First-principles data

## Ag4Al3GaS8 (space group C2)
PBEsol+D3 results
remark: doubtful: it includes the strain energy of another functional's geometry
ΔH_mix relative to AgGaS2 (I-42d) and AgAlS2 (I-42d): 0.749 meV per atom

## Ag2AlGaS4 (space group #5)
GGA-PBEsol results
remark: doubtful: it relaxed to a cell whose proportions differ from the given one's by over 8%
ΔH_mix relative to AgGaS2 (I-42d) and AgAlS2 (I-42d): 1.325 meV per atom